Simulation summary

Hf2VIr3 [R-3m] was studied in DFT (r2SCAN), where its electron occupation of the 5d subshell per hafnium atom equals 3.0, its barycentre of the filled part of the Hf 5d band referenced to the Fermi energy equals -2.98 eV, its electron occupation of the 3d subshell per vanadium atom equals 3.9, its barycentre of the filled part of the V 3d band referenced to the Fermi energy equals -2.58 eV, its electron occupation of the 5d subshell per iridium atom equals 7.9 and its barycentre of the filled part of the Ir 5d band referenced to the Fermi energy equals -3.78 eV.
Within r2SCAN+rVV10, C22H24N4O8 [P-1] is found to have an electron occupation of the 2p subshell per carbon atom of 2.6, a mean energy of the filled carbon 2p states measured from the valence band edge of -5.40 eV, an electron occupation of the 1s subshell per hydrogen atom of 0.6, a mean energy of the filled hydrogen 1s states measured from the valence band edge of -5.52 eV, an electron occupation of the 2p subshell per oxygen atom of 4.7 and a mean energy of the filled oxygen 2p states measured from the valence band edge of -2.92 eV.
ordered K0.5Li0.5BeCl3 [R-3] was studied in r2SCAN+rVV10, where its electron occupation of the 3p subshell per potassium atom equals 6.0, its mean energy of the filled potassium 3p states measured from the valence band edge equals -10.77 eV, its electron occupation of the 3p subshell per chlorine atom equals 5.5 and its mean energy of the filled chlorine 3p states measured from the valence band edge equals -1.18 eV.
C5H9ClI5N5O [P-1] was studied in r2SCAN+rVV10, where its electron occupation of the 2p subshell per nitrogen atom equals 3.3, its mean energy of the filled nitrogen 2p states measured from the valence band edge equals -6.58 eV, its electron occupation of the 5p subshell per iodine atom equals 5.1, its mean energy of the filled iodine 5p states measured from the valence band edge equals -1.59 eV, its electron occupation of the 3p subshell per chlorine atom equals 5.7 and its mean energy of the filled chlorine 3p states measured from the valence band edge equals -1.67 eV.
Within DFT (r2SCAN), Ca2Pt2P [C2/c] is found to have an electron occupation of the 5d subshell per platinum atom of 9.2, a barycentre of the filled part of the Pt 5d band referenced to the Fermi energy of -3.60 eV, an electron occupation of the 3p subshell per phosphorus atom of 4.1 and a barycentre of the filled part of the P 3p band referenced to the Fermi energy of -4.08 eV.
Within r2SCAN+rVV10, InIrF6 [C2/m] is found to have an electron occupation of the 2p subshell per fluorine atom of 5.5 and a mean energy of the filled fluorine 2p states measured from the valence band edge of -5.26 eV.
Within DFT (r2SCAN), BaCuTe2S4 [I-42m] is found to have an electron occupation of the 5p subshell per tellurium atom of 3.6, a barycentre of the filled part of the Te 5p band referenced to the Fermi energy of -3.55 eV, an electron occupation of the 3p subshell per sulfur atom of 4.8 and a barycentre of the filled part of the S 3p band referenced to the Fermi energy of -3.15 eV.
Within DFT (r2SCAN), TaNi4Pt [F-43m] is found to have an electron occupation of the 5d subshell per tantalum atom of 4.0, a barycentre of the filled part of the Ta 5d band referenced to the Fermi energy of -3.23 eV, an electron occupation of the 3d subshell per nickel atom of 8.8, a barycentre of the filled part of the Ni 3d band referenced to the Fermi energy of -2.17 eV, an electron occupation of the 5d subshell per platinum atom of 9.0 and a barycentre of the filled part of the Pt 5d band referenced to the Fermi energy of -3.77 eV.
Within r2SCAN+U, TlAgPuBr5 [C2/c] is found to have an electron occupation of the 5f subshell per plutonium atom of 5.3, a mean energy of the filled plutonium 5f states measured from the valence band edge of -0.65 eV, an electron occupation of the 4p subshell per bromine atom of 5.4 and a mean energy of the filled bromine 4p states measured from the valence band edge of -2.12 eV.
Within DFT (r2SCAN), Na3MgPu2S6 [C2/m] is found to have an electron occupation of the 6d subshell per plutonium atom of 2.3, an electron occupation of the 5f subshell per plutonium atom of 5.1, a mean energy of the filled plutonium 5f states measured from the valence band edge of -1.43 eV, an electron occupation of the 3p subshell per sulfur atom of 4.8 and a mean energy of the filled sulfur 3p states measured from the valence band edge of -2.70 eV.
Within DFT (r2SCAN), Ca4Al [Ibam] is found to have an electron occupation of the 3p subshell per aluminum atom of 3.3 and a barycentre of the filled part of the Al 3p band referenced to the Fermi energy of -1.32 eV.
Within DFT (r2SCAN), HfNiPdIn [F-43m] is found to have an electron occupation of the 5d subshell per hafnium atom of 3.0, a barycentre of the filled part of the Hf 5d band referenced to the Fermi energy of -2.85 eV, an electron occupation of the 3d subshell per nickel atom of 8.9, a barycentre of the filled part of the Ni 3d band referenced to the Fermi energy of -1.86 eV, an electron occupation of the 4d subshell per palladium atom of 9.2 and a barycentre of the filled part of the Pd 4d band referenced to the Fermi energy of -3.93 eV.
Within DFT (r2SCAN), Ba6Pt3Au [P2_1/m] is found to have an electron occupation of the 5p subshell per barium atom of 6.0, a barycentre of the filled part of the Ba 5p band referenced to the Fermi energy of -14.12 eV, an electron occupation of the 5d subshell per platinum atom of 9.5, a barycentre of the filled part of the Pt 5d band referenced to the Fermi energy of -2.88 eV, an electron occupation of the 5d subshell per gold atom of 9.9 and a barycentre of the filled part of the Au 5d band referenced to the Fermi energy of -4.48 eV.
Within DFT (r2SCAN), LaAu2InGa [P4/nmm] is found to have an electron occupation of the 5s subshell per indium atom of 1.3, a barycentre of the filled part of the In 5s band referenced to the Fermi energy of -5.86 eV, an electron occupation of the 5p subshell per indium atom of 2.3, a barycentre of the filled part of the In 5p band referenced to the Fermi energy of -2.72 eV, an electron occupation of the 4s subshell per gallium atom of 1.2 and a barycentre of the filled part of the Ga 4s band referenced to the Fermi energy of -6.52 eV.
Within DFT (r2SCAN), MgAg8Al2 [C2/m] is found to have an electron occupation of the 4d subshell per silver atom of 9.8, a barycentre of the filled part of the Ag 4d band referenced to the Fermi energy of -5.28 eV, an electron occupation of the 3p subshell per aluminum atom of 2.7 and a barycentre of the filled part of the Al 3p band referenced to the Fermi energy of -3.62 eV.
CsRb5H6 [C2/m] was studied in r2SCAN+rVV10, where its electron occupation of the 5p subshell per cesium atom equals 6.0, its mean energy of the filled cesium 5p states measured from the valence band edge equals -8.18 eV, its electron occupation of the 4p subshell per rubidium atom equals 6.0, its mean energy of the filled rubidium 4p states measured from the valence band edge equals -10.59 eV, its electron occupation of the 1s subshell per hydrogen atom equals 1.6 and its mean energy of the filled hydrogen 1s states measured from the valence band edge equals -0.53 eV.
Within DFT (r2SCAN), Ba6IrPd2 [Pnnm] is found to have an electron occupation of the 5p subshell per barium atom of 6.0, a barycentre of the filled part of the Ba 5p band referenced to the Fermi energy of -13.97 eV, an electron occupation of the 5d subshell per iridium atom of 8.9, a barycentre of the filled part of the Ir 5d band referenced to the Fermi energy of -1.73 eV, an electron occupation of the 4d subshell per palladium atom of 9.7 and a barycentre of the filled part of the Pd 4d band referenced to the Fermi energy of -2.63 eV.
Mg3InGa7 [Cmcm] was studied in DFT (r2SCAN), where its electron occupation of the 5s subshell per indium atom equals 1.2, its barycentre of the filled part of the In 5s band referenced to the Fermi energy equals -5.53 eV, its electron occupation of the 5p subshell per indium atom equals 2.3, its barycentre of the filled part of the In 5p band referenced to the Fermi energy equals -3.07 eV, its electron occupation of the 4s subshell per gallium atom equals 1.2 and its barycentre of the filled part of the Ga 4s band referenced to the Fermi energy equals -6.16 eV.
Within DFT (r2SCAN), HfTiSb [Pnma] is found to have an electron occupation of the 5d subshell per hafnium atom of 3.3, a barycentre of the filled part of the Hf 5d band referenced to the Fermi energy of -2.21 eV, an electron occupation of the 3d subshell per titanium atom of 3.0, a barycentre of the filled part of the Ti 3d band referenced to the Fermi energy of -1.42 eV, an electron occupation of the 5s subshell per antimony atom of 1.4 and a barycentre of the filled part of the Sb 5s band referenced to the Fermi energy of -10.68 eV.
Within DFT (r2SCAN), MnRuP [P-62m] is found to have an electron occupation of the 3d subshell per manganese atom of 5.5, a barycentre of the filled part of the Mn 3d band referenced to the Fermi energy of -3.26 eV, an electron occupation of the 4d subshell per ruthenium atom of 7.4, a barycentre of the filled part of the Ru 4d band referenced to the Fermi energy of -3.03 eV, an electron occupation of the 3p subshell per phosphorus atom of 3.7 and a barycentre of the filled part of the P 3p band referenced to the Fermi energy of -5.43 eV.
Ca3Pt2Bi3 [Cmcm] was studied in r2SCAN+rVV10, where its electron occupation of the 5d subshell per platinum atom equals 9.3, its barycentre of the filled part of the Pt 5d band referenced to the Fermi energy equals -3.15 eV, its electron occupation of the 6s subshell per bismuth atom equals 1.8, its barycentre of the filled part of the Bi 6s band referenced to the Fermi energy equals -11.39 eV, its electron occupation of the 6p subshell per bismuth atom equals 4.0 and its barycentre of the filled part of the Bi 6p band referenced to the Fermi energy equals -3.07 eV.
Within DFT (r2SCAN), Ba4CuAu [P21/c] is found to have an electron occupation of the 5p subshell per barium atom of 6.0, a barycentre of the filled part of the Ba 5p band referenced to the Fermi energy of -14.65 eV, an electron occupation of the 3d subshell per copper atom of 9.9, a barycentre of the filled part of the Cu 3d band referenced to the Fermi energy of -3.01 eV, an electron occupation of the 5d subshell per gold atom of 9.8 and a barycentre of the filled part of the Au 5d band referenced to the Fermi energy of -4.90 eV.
Cs3RbCd2Pb2 [Pm] was studied in DFT (r2SCAN), where its electron occupation of the 5p subshell per cesium atom equals 6.0, its mean energy of the filled cesium 5p states measured from the valence band edge equals -10.20 eV, its electron occupation of the 4p subshell per rubidium atom equals 6.0, its mean energy of the filled rubidium 4p states measured from the valence band edge equals -12.83 eV, its electron occupation of the 4d subshell per cadmium atom equals 10 and its mean energy of the filled cadmium 4d states measured from the valence band edge equals -8.79 eV.
MgPt2Zn6 [C2/m] was studied in DFT (r2SCAN), where its electron occupation of the 5d subshell per platinum atom equals 9.4, its barycentre of the filled part of the Pt 5d band referenced to the Fermi energy equals -3.68 eV, its electron occupation of the 3d subshell per zinc atom equals 10 and its barycentre of the filled part of the Zn 3d band referenced to the Fermi energy equals -7.81 eV.